First-principles data

ZnTe, Zn-site Pd by hybrid DFT (HSE06) => minimum stable charge state -2 e
orthorhombic Ta3N5, Ta-site Pt, 8f Wyckoff site, 6 N neighbours, mean distance 2.09 Å by DD-RSH-CAM (remark: a further charge may be stable; a charge may not be stable) => minimum stable charge state -3 e
monoclinic WO3 (P2_1/c, No. 14), Pt interstitial by r2SCAN with HSE06 band edges (remark: a lower state may be missing; a further charge may be stable) => minimum stable charge state 2 e
GaAlSb2 (P-4m2), Bi on Al's site, an ordered alloy by DD-RSH-CAM => minimum stable charge state 0.00 e
cubic Zn4SeS3 (P-43m, No. 215), Zn-site Er, alloy with an ordered atomic arrangement by DD-RSH-CAM (remark: a further charge may be stable; this method missed its lab check) => minimum stable charge state -1 e
tetragonal Zn2SnO4 (P4_122, No. 91), Sn-site Mg by hybrid DFT (HSE06) => minimum stable charge state -2 e
cubic Al4Sb3As (P-43m, No. 215), Mg interstitial, alloy with an ordered atomic arrangement by DD-RSH-CAM (remark: a further charge may be stable; a lower state may be missing; the guest may have taken a host atom's site; this method missed its lab check) => minimum stable charge state 0.00 e
monoclinic Al7BN8 (Cm, No. 8), Al-site Ni, ordered-alloy cell, site 4b, N coordination number 4, mean interatomic distance to these N atoms 1.90 Å by hybrid DFT (HSE06) (remark: a charge may not be stable; the carriers may be the host's own; this method missed its lab check) => minimum stable charge state -3 e
HfZrO4 (P2_1, No. 4), Au interstitial, alloy with an ordered atomic arrangement by r2SCAN with HSE06 band edges (remark: a lower state may be missing; the carriers may be the host's own; a further charge may be stable) => minimum stable charge state -1 e
o-HfO2 (Pca2_1, No. 29), Al interstitial by hybrid DFT (HSE06) (remark: a lower state may be missing; a further charge may be stable; this method missed its lab check) => minimum stable charge state -3 e
monoclinic ZrO2 (P21/c), interstitial C by DD-RSH-CAM (remark: a lower state may be missing; this method missed its lab check) => minimum stable charge state -2 e
2H-MoSe2, Mo-site Ca by DD-RSH-CAM (remark: a charge may not be stable; a further charge may be stable) => minimum stable charge state -2 e